First-principles data

When SrPdO3 in P63mc is calculated with DFT-PBEsol, the orientationally averaged electronic relative permittivity ε<sub>r</sub>,∞ is 5.675 and the direction-averaged n(0) is 2.382.
We ran GAM on MgPbP2 in I-42d (remark: doubtful) and found that its orientationally averaged electronic relative permittivity ε<sub>r</sub>,∞ is 11.19 and its direction-averaged n(0) is 3.345.
When hexagonal ordered Si<sub>0.5</sub>Ge<sub>0.5</sub> in P6<sub>3</sub>mc, #186 is calculated with DFT-PBEsol (remark: doubtful), the orientationally averaged electronic relative permittivity ε<sub>r</sub>,∞ is 14.89 and the direction-averaged n(0) is 3.859.
When triclinic SrCa<sub>3</sub>Pb<sub>2</sub>Sn<sub>2</sub>O<sub>12</sub> in P1, #1 is calculated with DFT-r2SCAN, the orientationally averaged electronic relative permittivity ε<sub>r</sub>,∞ is 4.691 and the direction-averaged n(0) is 2.166.
We ran DFT-r2SCAN on monoclinic CdSbS<sub>2</sub>Br in C2/m, #12 and found that its orientationally averaged electronic relative permittivity ε<sub>r</sub>,∞ is 7.241 and its direction-averaged n(0) is 2.691.
When monoclinic strontium aluminate (SrAl<sub>2</sub>O<sub>4</sub>) in P2<sub>1</sub>/m, #11 is calculated with DFT-PBEsol, the orientationally averaged electronic relative permittivity ε<sub>r</sub>,∞ is 3.352 and the direction-averaged n(0) is 1.831. When SrAl2O4 (P21) is measured, the refractive index is 1.663 (at 589 nm, greatest principal value).
When rhombohedral BaSr<sub>2</sub>W<sub>2</sub>O<sub>9</sub> (barium strontium tungsten oxide) in R3m, #160 is calculated with SOGGA11, the orientationally averaged electronic relative permittivity ε<sub>r</sub>,∞ is 4.552, the direction-averaged n(0) is 2.134 and the birefringence (n<sub>e</sub> − n<sub>o</sub>) is -0.130.
We ran DFT-PBEsol on SrBe2PAs in I4mm (remark: doubtful) and found that its orientationally averaged electronic relative permittivity ε<sub>r</sub>,∞ is 13.18 and its direction-averaged n(0) is 3.630.
We ran DFT-PBEsol on CdAt2 in I-42d and found that its orientationally averaged electronic relative permittivity ε<sub>r</sub>,∞ is 5.814, its direction-averaged n(0) is 2.411 and its birefringence (n<sub>e</sub> − n<sub>o</sub>) is 0.020.
When monoclinic AgAuI<sub>2</sub> (silver gold iodide) in C2/m, #12 is calculated with DFT-r2SCAN, the orientationally averaged electronic relative permittivity ε<sub>r</sub>,∞ is 4.984 and the direction-averaged n(0) is 2.232.
We ran r2SCAN+D3(BJ) on K3RbPd2O4 in Cm and found that its orientationally averaged electronic relative permittivity ε<sub>r</sub>,∞ is 4.082 and its direction-averaged n(0) is 2.020.
We ran DFT-r2SCAN on orthorhombic Ba<sub>2</sub>Se<sub>3</sub> (barium selenide) in Cmc2<sub>1</sub>, #36 and found that its orientationally averaged electronic relative permittivity ε<sub>r</sub>,∞ is 6.986 and its direction-averaged n(0) is 2.643.
We ran AK13 on tetragonal Cs<sub>2</sub>KRbCa<sub>4</sub>Sb<sub>4</sub> in I4mm, #107 and found that its orientationally averaged electronic relative permittivity ε<sub>r</sub>,∞ is 4.789 and its direction-averaged n(0) is 2.188.
When RbK3Cu4O4 in Imm2 is calculated with DFT-PBEsol (remark: doubtful), the orientationally averaged electronic relative permittivity ε<sub>r</sub>,∞ is 3.901 and the direction-averaged n(0) is 1.975.
We ran DFT-PBEsol on LaSbO4 in Cmmm (remark: doubtful) and found that its orientationally averaged electronic relative permittivity ε<sub>r</sub>,∞ is 4.428 and its direction-averaged n(0) is 2.104.
When tetragonal Na<sub>2</sub>BaSiTe<sub>4</sub> in I-42m, #121 is calculated with DFT-PBEsol (remark: doubtful), the orientationally averaged electronic relative permittivity ε<sub>r</sub>,∞ is 6.390 and the direction-averaged n(0) is 2.528.
When orthorhombic Fr<sub>2</sub>CuAgO<sub>4</sub> (francium copper silver oxide) in Amm2, #38 is calculated with DFT-r2SCAN, the orientationally averaged electronic relative permittivity ε<sub>r</sub>,∞ is 3.855 and the direction-averaged n(0) is 1.964.
We ran DFT-r2SCAN on Cd6S4TeSe in Cm and found that its orientationally averaged electronic relative permittivity ε<sub>r</sub>,∞ is 5.947 and its direction-averaged n(0) is 2.439.
We ran r2SCAN+D3(BJ)-ATM on monoclinic CaAu<sub>2</sub>SiSTe<sub>3</sub> in Cm, #8 (remark: doubtful) and found that its orientationally averaged electronic relative permittivity ε<sub>r</sub>,∞ is 9.508 and its direction-averaged n(0) is 3.083.
When trigonal K<sub>3</sub>LuNb<sub>2</sub>O<sub>8</sub> (potassium lutetium niobium oxide) in P-3m1, #164 is calculated with DFT-r2SCAN, the orientationally averaged electronic relative permittivity ε<sub>r</sub>,∞ is 3.113, the direction-averaged n(0) is 1.764 and the birefringence (n<sub>e</sub> − n<sub>o</sub>) is 0.031.
When monoclinic Rb<sub>2</sub>LaBiTe<sub>4</sub> (rubidium lanthanum bismuth telluride) in P2/m, #10 is calculated with DFT-r2SCAN, the orientationally averaged electronic relative permittivity ε<sub>r</sub>,∞ is 7.176 and the direction-averaged n(0) is 2.679.
When tetragonal CsK<sub>4</sub>CuO<sub>2</sub>Se in P4/mmm, #123 (uniaxial strain ε = +1.5% along [001]) is calculated with DFT-PBEsol (remark: doubtful), the orientationally averaged electronic relative permittivity ε<sub>r</sub>,∞ is 3.469 and the direction-averaged n(0) is 1.863.
We ran r2SCAN+D4 on tetragonal MgZnCuInS<sub>4</sub> in I-4, #82 (shear strain of +6.75% between the [001] and [110] directions) (remark: doubtful) and found that its orientationally averaged electronic relative permittivity ε<sub>r</sub>,∞ is 6.012 and its direction-averaged n(0) is 2.452.
We ran DFT-r2SCAN on Sr2Sn3O8 in C2/m and found that its orientationally averaged electronic relative permittivity ε<sub>r</sub>,∞ is 3.412 and its direction-averaged n(0) is 1.847.